Simulation summary

crystal & space group & functional & remark & highest zone-center phonon frequency [cm-1] \\
\hline
monoclinic AsPTe3 & Cm, No. 8 & rVV10 & without LO-TO splitting & 258 \\